{"formula": "HfNTaZr2", "sg": "P4/mmm", "xc": "r2SCAN", "Zr NQCC (absolute value) [MHz]": 44.8, "frequency of the uppermost Zr NQR line [MHz]": 13.5, "Vzz(Ta) [×10²¹ V/m²]": 4.88, "EFG asymmetry (Ta)": 0.00, "Ta NQCC (absolute value) [MHz]": 374, "frequency of the uppermost Ta NQR line [MHz]": 80.2}